Crystal; Space group; Case; Theory; Remark; Result
Hf3Ti2S2Se8; #12; 2D sheet, 1 layer; rev-vdW-DF2; -; electron affinity 5.54 eV
Mg4La2PdAu; #38; -; OFR2; -; density of states within about 0.4 eV of the Fermi level 0.622 states/eV per atom
PbSn2S3; P-1; neutral S vacancy (site 1 of 3), 36-atom cell, from the pure elements; PET-MAD-S 1.6 (machine-learned potential); -; formation energy 2.37 eV
Cs5HBr4; #69; Cl atom occupying a Br lattice site (site 2 of 2), 1 in 12; DFT-r2SCAN; -; "lattice constant a 7.247 Å; lattice constant b 7.226 Å; lattice constant c 35.66 Å; change in volume per atom -0.473 %"
Y2NiZn; #225; -; MS1; doubtful: it includes the strain energy of another functional's geometry; formation energy -0.34 eV per atom
Sr3ScRhO6; #167; Ba atom occupying a Sr lattice site, 1 in 12; DFT-HSE06; -; "calculated widest gap near the Fermi level 4.165 eV; calculated gap between filled and empty levels 4.165 eV"
Ba2CrNbO6; #225; Co atom occupying a Cr lattice site, 1 in 4; r²SCAN+rVV10; "not the ground state; doubtful: the moment doesn't fit the electron count, so bands are partly filled on this k-mesh"; "net spin moment of the cell 12.69 μB; largest spin moment on one atom 3.014 μB"
ThCd2; #191; (11-20) face, 12.5 Å film; HISS; -; calculated band gap 0.00 eV